- hydroxylated monoclinic HfO2(-111), with 2.3 terminal OH and 2.3 bridging OH per nm², reaction O-H* + AlMeCl2 → O-AlCl2* + CH4 (first ligand exchange), 1.31 nm² cell: r2SCAN+rVV10 (remark: charges from the smooth valence density) q_Bader(reacting H) at the TS 0.50 e, q_Bader(reacting Al) at the TS 2.43 e, q_Bader(reacting C) at the TS -0.60 e
- hydroxylated monoclinic ZrO2(001), with 7.5 bridging OH per nm², reaction O-H* + Ta(NMe2)5 → O-Ta(NMe2)4* + HNMe2 (first ligand exchange), 1.07 nm² cell: r2SCAN+rVV10 (remark: crowded by its periodic images) net Bader charge of the reacting H atom at the saddle point 0.59 e, net Bader charge of the reacting Ta atom at the saddle point 2.72 e, net Bader charge of the reacting N atom at the saddle point -1.22 e
- rutile SnO2(110), hydroxylated with 4.7 terminal OH/nm² and 4.7 bridging OH/nm², reaction O-H* + O-Sn(OMe)3* → (O)2Sn(OMe)2* + MeOH (later ligand exchange; following O-H* + Sn(OMe)4 → O-Sn(OMe)3* + MeOH; the grafted Sn is bonded to one O and one OH of the surface), 1.29 nm² cell: r2SCAN+rVV10 (remark: sensitive to the slab's thickness; the starting surface has a lower form) net Bader charge of the reacting H atom at the saddle point 0.62 e, net Bader charge of the reacting Sn atom at the saddle point 2.50 e
- hydroxylated ZnO (wurtzite) (0001), 5.6 bridging OH/nm^2, reaction O-H* + Ti(OiPr)4 → O-Ti(OiPr)3* + iPrOH (first ligand exchange), 1.08 nm² cell: r2SCAN+rVV10 (remark: crowded by its periodic images; the polar slab has an unscreened field) net Bader charge of the reacting H atom at the saddle point 0.61 e, net Bader charge of the reacting Ti atom at the saddle point 2.34 e
- β-Si3N4(0001) surface with 6.0 NH2/nm² and 6.0 NH/nm², reaction N-H* + SiH3(NEt2) → N-SiH3* + HNEt2 (first ligand exchange), 1.50 nm² cell: r2SCAN+rVV10 (remark: charges from the smooth valence density) q_Bader(reacting H) at the TS 0.49 e, q_Bader(reacting Si) at the TS 2.75 e
- hydroxylated bixbyite In2O3(111) surface with a bridging OH density of 3.4 nm⁻², reaction OH* + tBuOH → OtBu* + H2O (surface group's replacement), 1.78 nm² cell: r2SCAN+rVV10 net Bader charge of the reacting H atom at the saddle point 0.64 e